{"formula": "reactant complex of the gas-phase oxygen transfer Ru(chd)(CO)2 + N2O → RuO(chd)(CO)2 + N2", "case": "singlet; chd: 1,3-cyclohexadiene", "xc": "PW6B95-D3(BJ)//ωB97X-D3(BJ)", "remark": "not checked against measurements", "298 K enthalpy referenced to the isolated reactants [kJ/mol]": -50.2}
{"formula": "intermediate in the gas-phase formation of NbHBr4 and AlH2Br from NbBr5 and AlH3 via ligand exchange", "case": "singlet state, old and new bonds both present", "xc": "ωB97M-V//ωB97X-D3(BJ)", "remark": "not checked against measurements", "298 K enthalpy referenced to the isolated reactants [kJ/mol]": -132.9}